Formula, Space group, Case, Theory, Remark, Result
rutile titanium dioxide, No. 136, "W_{Ti} defect, charge 0, spin 1, about Cs symmetry, nucleus: Ti with 6 O at 1.88 to 2.01 Å, 2.89 Å from the atom with the most spin", PBEsol on HSE06 geometries, "hardly checked against measurements for such a metal; the orbital term is left out, and may be large", "axial component of the ⁴⁷Ti hyperfine tensor, (A∥ − a_iso)/2 -0.82 MHz"
"amorphous multicomponent oxide with In, Ga and Zn cations in a mole ratio of 10:1:1", -, "In atom (neighbours O at 2.06, 2.09, 2.13, 2.16 and 2.23 Å; nearest metal In at 3.20 Å; 2.72 Å from the defect) at interstitial H (charge +1; as a hydroxyl; nearest metals In at 2.7 Å, In at 2.7 Å, In at 2.7 Å, In at 3.2 Å and In at 3.2 Å)", r2SCAN, "such values missed their lab check, which had only other elements; a learned potential made the glass; the structure isn't a minimum in HSE06; the sign means little, as η is near 1", QCC C_Q for In-115 -190 MHz; quadrupolar asymmetry 0.98
"NH₂/NH-terminated β-Si₃N₄(0001) (6.0 NH₂ nm⁻², 6.0 NH nm⁻²)", -, "band of the antisymmetric N-H stretch of weakly hydrogen-bonded NH2 bonded to Si (3 modes per cell) at the reacting site before the step N-H* + SiPh(OMe)3 → N-SiPh(OMe)2* + MeOH, 1.5 nm² supercell", PBEsol, not checked against measurements, out-of-plane IR intensity per cell 23 km/mol
"hydroxylated rutile SnO2(110), with 4.7 terminal OH and 4.7 bridging OH per nm²", -, "reaction O-H* + SnMe4 → O-SnMe3* + CH4 (first ligand exchange), 1.29 nm² cell", r²SCAN+rVV10, sensitive to the slab's thickness, transition-state Bader charge of the reacting O atom -1.27 e; transition-state Bader charge of the reacting H atom 0.44 e; transition-state Bader charge of the reacting Sn atom 1.66 e; transition-state Bader charge of the reacting C atom -0.65 e
zinc-blende Si₀.₅Ge₀.₅, -, "(P_{Ge} + v_{Si}) complex, ordered alloy, total magnetic moment 1 μB for q = 0 and 2 μB for q = -1", HSE06, "the spin is unsure; such barriers missed their lab check, and real ones can be far lower", "classical e⁻ capture barrier (CCD curve crossing, q_initial = 0) 0.44 eV; Marcus barrier height for electron trapping at the defect with charge 0 0.32 eV; Marcus barrier for valence-band hole capture by the -1 charge state 0.14 eV"
alpha-alumina, No. 167, "Coᵢ defect, charge +1, spin 1, about S6 symmetry, nucleus: Al with 6 O at 1.84 to 2.01 Å and 1 Co at 2.18 Å, 2.18 Å from the atom with the most spin, mean of 2 alike", DD-PBE0 on HSE06 geometries, the isotropic part lacks core polarization, isotropic ²⁷Al HFCC -18.0 MHz; ²⁷Al dipolar hyperfine coupling b (A∥ = a_iso + 2b) 0.93 MHz
zinc-blende boron nitride, -, "N_{B} defect, charge -1, spin 1/2, about Cs symmetry, nucleus: N with 1 N at 1.43 Å and 3 B at 1.54 to 1.61 Å, 2.87 Å from the atom with the most spin, mean of 2 alike", r²SCAN on HSE06 geometries, -, e²Qq/h (¹⁴N) 3.80 MHz; net unpaired spin inside the atomic Voronoi polyhedron 0.042 electrons
the gas-phase oxidative addition Ru(cymene) + Si2H6 → Ru(cymene)(SiH3)2, -, cymene: p-cymene, r²SCAN-D4//ωB97X-D3(BJ) (ωB97X-V for some structures), "the same calculation in ωB97M-V missed its lab check on transition metals' reaction enthalpies; a species has a lower, rearranged form; a species is a high-lying triplet, not what would really form", reaction enthalpy ΔHr (298 K) -197.1 kJ mol⁻¹
m-hafnium oxide, -, "(Lu_{Hf} + Ta_{Hf}) complex, charge +1, spin 1/2, about C1 symmetry, nucleus: Ta with 7 O at 1.91 to 2.21 Å, part of the defect, 3.71 Å from the atom with the most spin", HSE06, transition-metal guests' couplings missed their lab check; the PAW potential made test molecules' isotropic parts too large; the isotropic part lacks core polarization; in a test radical the isotropic part was over 25% off the all-electron value, isotropic hyperfine coupling constant of ¹⁸¹Ta -3.06 MHz
aqueous-phase Si–H bond scission in SiF₃-H by water (aided by H₃PO₄), -, "3 extra explicit H2O, [etchant] = 1 M, associative pathway", ωB97M-V/SMD//B3LYP-D4, this method missed its lab check, "Gibbs free energy of the reactant complex relative to the separated reactants at 25 °C 29.3 kJ mol⁻¹; Gibbs free energy of the first transition state (Si-O bond formation and H transfer) relative to the separated reactants at 25 °C 54.6 kJ mol⁻¹; ΔG(INT) vs. separated reactants (adduct, 25 °C) 12.1 kJ mol⁻¹; ΔG_TS2 (Si-H breaking + H transfer, T = 25 °C, relative to the free reactants) 72.8 kJ mol⁻¹; free energy of the product complex with respect to the isolated reactants at 25 °C -62.1 kJ mol⁻¹"
Sb substituted for a single top-layer Ti atom at the Si/Ti-terminated (131) face of C54-structured TiSi₂, -, indexed with a < b < c, rev-vdW-DF2, "metastable, as the impurity lies lower away from the site", Sb height above the topmost atoms of the clean surface 0.11 angstrom; Sb displacement from the ideal lattice site 0.19 angstrom; shortest Sb–Si distance 2.78 angstrom; shortest Sb–Ti distance 3.23 angstrom; Sb Bader charge 0.01 e; maximal displacement magnitude among host atoms 0.34 angstrom
indium gallium zinc oxide, No. 160, "Fe_{In} defect, ordered model, q = +1, spin moment 4 μB", PBEsol, its small supercell probably lowers the symmetry, interatomic distance r(Fe–O) to the 4th closest O atom 1.96 angstrom; Fe–O stretching force constant for the 4th nearest O atom 2.3 eV/Å²; interatomic distance r(Fe–O) to the 5th closest O atom 2.11 angstrom; Fe–O stretching force constant for the 5th nearest O atom 0.3 eV/Å²; interatomic distance r(Fe–O) to the 6th closest O atom 2.20 angstrom; Fe–O stretching force constant for the 6th nearest O atom -0.6 eV/Å²